First-principles data

Within r²SCAN, monoclinic calcium zirconium oxide (Ca2Zr3O8) (C2/m) is found to have a vibrational free energy F_vib at T = 50 K of 64 meV per atom, a vibrational free energy F_vib at T = 100 K of 62 meV per atom, a vibrational free energy F_vib at T = 200 K of 54 meV per atom, a vibrational free energy F_vib at T = 298 K of 38 meV per atom, a vibrational free energy F_vib at T = 600 K of -47 meV per atom and a vibrational free energy F_vib at T = 1000 K of -217 meV per atom.